BLYP gives Cd substituting for Ag in AgHg2AlS4 (space group I-42m) (1 in 5) a ΔE_sub of -0.33 eV.

PET-OMat-S+D3(BJ) (machine-learned potential) predicts that arsenic on the sulfur site (As_S) (site 2 of 3) in Si₂S₃Se (space group Cm) (1 in 24) has a ΔE_sub of 2.17 eV.

DFT (PBEsol) predicts that Bi substituting for Sn in Ba4CaAl5Sn (space group P-6m2) (1 in 4) (remark: doubtful) has a ΔE_sub of -0.53 eV.

DFT (PBEsol) gives gold on the silver site (Au_Ag) (site 3 of 3) in Ag₅Cu₂ (space group I4/mmm) (1 in 25) a ΔE_sub of -0.18 eV.